Crystal & Space group & Method & Result \\
\hline
Sn$_7$Nb$_{10}$ & P$\bar{3}$1m, trigonal & r²SCAN & mean Bader basin volume (Nb) 17.3 Å³; mean Bader basin volume (Sn) 23.0 Å³ \\
AuAg$_2$Sr & Cmcm, orthorhombic & r²SCAN & mean Bader basin volume (Sr) 19.0 Å³; mean Bader basin volume (Ag) 23.5 Å³; mean Bader basin volume (Au) 26.3 Å³ \\
TiTbGe & P4/nmm, tetragonal & r²SCAN & mean Bader basin volume (Tb) 19.4 Å³; mean Bader basin volume (Ti) 14.4 Å³; mean Bader basin volume (Ge) 29.7 Å³ \\
Fe$_5$CrSc$_2$B$_2$ & P42$_1$2, tetragonal & r²SCAN & mean Bader basin volume (Sc) 10.0 Å³; mean Bader basin volume (Cr) 13.1 Å³; mean Bader basin volume (Fe) 13.5 Å³; mean Bader basin volume (B) 10.1 Å³ \\
CaAsSe$_3$ & P1, triclinic & r²SCAN+rVV10 & mean Bader basin volume (Ca) 14.9 Å³; mean Bader basin volume (As) 21.7 Å³; mean Bader basin volume (Se) 31.6 Å³ \\
ScMn2Pt9 & P4/mmm & r²SCAN & mean Bader basin volume (Sc) 9.0 Å³; mean Bader basin volume (Mn) 9.6 Å³; mean Bader basin volume (Pt) 17.2 Å³ \\
AlZnHf$_6$ & P4/mmm, tetragonal & r²SCAN & mean Bader basin volume (Hf) 19.6 Å³; mean Bader basin volume (Zn) 20.7 Å³; mean Bader basin volume (Al) 21.3 Å³ \\
Ga$_5$Ru$_6$Mo & Immm, orthorhombic & r²SCAN & mean Bader basin volume (Mo) 12.6 Å³; mean Bader basin volume (Ru) 16.1 Å³; mean Bader basin volume (Ga) 11.0 Å³ \\